Computed values

Task: estimate the GGA-PBEsol result for PbAlMn (Pnma).
Answer: magnetization M 0.9 Bohr magnetons per atom

Task: estimate the GGA-PBEsol result for SnGe5Se5Te (P3m1) (at 1.5 gigapascals).
Answer: mean atomic volume 23 Å3/atom

Q: What does GGA-PBEsol give for Hg3Zn3Se5Te (P3m1)?
A: The E_f is -0.4 eV per atom.

Q: What does r²SCAN give for Cd7Se3Te4 (R3m)?
A: The hole effective mass (harmonic mean over directions) is 0.262 m_0.

Task: estimate the r²SCAN result for In2Zn2CdO6 (R3m) (+1.5% biaxial strain parallel to (11-20)) (remark: without LO-TO splitting).
Answer: top zone-centre optical mode 689 1/cm

Task: estimate the r²SCAN result for MgLaCu (P4/nmm).
Answer: ρ(300 K) 60 μΩ-cm

Task: estimate the PET-OMAD-S (machine-learned potential) result for Pb2Ge3 (C2/m).
Answer: E_f 0.2 eV per atom

Q: What does MS-PBEl give for Cu?
A: The electronic density of states near the Fermi level (within about 0.2 eV) is 0.296 states/eV per atom and the mean Fermi velocity ⟨vF⟩ is 10.98 10⁵ m/s.